First-principles data

Compound; Case; Theory; Ionization energy [eV]
Si3AsP2; isolated sheet; DFT-PBEsol; 5.58